Task: estimate the ωB97X-D3(BJ) result for the product-side complex in the gas-phase protolytic ligand exchange RhCl3 + HBr → RhBrCl2 + HCl (singlet state).
Answer: Hirshfeld charge of the first reactant fragment 0.00 e